Calculated properties

Crystal; System; Functional; Remark; Result
amorphous SiO2 with 4.1 OH per nm²; "etch step (*O)2SiF2 + H2S(g) → (*O)SiF2(SH) + *OH (H2S breaking the Si-O back bond; once the site has reacted with 1 HF), at the Si that starts bonded to F at 1.57, F at 1.58, O at 1.60 and O at 1.61 Å, whose 1.61 Å bond breaks, 1.45 nm² cell"; rev-vdW-DF2//r2SCAN+rVV10; "r2SCAN+rVV10 missed its lab check on barriers; one patch of a glass that a learned potential made; one site of one small amorphous model; the surface is metastable, as it has a lower form"; "barrier height ΔE‡ above the adsorbed pre-reaction complex 1.58 eV; TS energy relative to isolated reactants 1.19 eV; reverse activation barrier 0.96 eV"
clean Si(001)-2×1 with rebonded SB steps; "reaction GeCl2(g) → GeCl2* (addition to dangling bonds; the Ge atom bridges the two sites) at the two atoms of the upper terrace's last dimer (bare Si and bare Si), 4.73 nm² cell"; RPBE//r2SCAN+rVV10; "r2SCAN+rVV10 missed its lab check on barriers; a lower path may exist; a structure isn't fully relaxed; other bonds change too; the steps were kept buckled, though a level form with spins is lower in some methods"; reaction barrier referenced to the starting point of the path 0.64 eV